Computed values

The (010) facet of La5Te3 (Pnma) was studied in DFT-r2SCAN, where its WF equals 2.90 eV.